Simulation summary

| formula | symmetry | case | theory | remark | result | lab value |
|---|---|---|---|---|---|---|
| Ru2PtAl3 | Cmmm | - | SOGGA | - | DOS near E_F (about ±0.4 eV) 0.386 states/eV per atom | - |
| GdCu2In | Fm-3m | - | DFT-PBEsol | - | magnetization M 1.76 Bohr magnetons per atom | - |
| C15 LaRh2 | Fd-3m | - | DFT-r2SCAN | - | a-axis lattice constant 7.651 Å | a = 7.646 Å (C15, X-ray diffraction) |
| Ni4Au2Cu3 | C2/m | - | EAM (force field) | - | cell volume per atom 12.5 A^3/atom | - |
| rock-salt GaN | Fm-3m | (110) surface, 13.4 Å film | DFT-HSE06 | - | calculated direct gap E_g,dir 1.040 eV | bulk GaN (wurtzite, P63mc): band gap 3.45 eV (298 K) |
| Nb13Au3 | Pmmm | neutral Nb vacancy (site 4 of 6), 32-atom cell | optPBE-vdW | - | DOS near E_F (about ±0.4 eV) 1.082 states/eV per atom | - |
| Hf2ZrNi4Si4 | C2/m | neutral Hf vacancy, 33-atom supercell, elemental reference states | SevenNet-0 (machine-learned potential) | - | defect formation enthalpy ΔH_f 2.95 eV | - |
| WVS3Se | P3m1 | neutral Se interstitial, 36-atom cell, from the pure elements | DFT-r2SCAN | doubtful: it includes the strain energy of another functional's geometry | defect formation enthalpy ΔH_f 2.25 eV | - |